Calculated properties

We ran LDA on KO (space group Cmce) and found that its directionally averaged hole effective mass (harmonic mean) is 3.485 m0.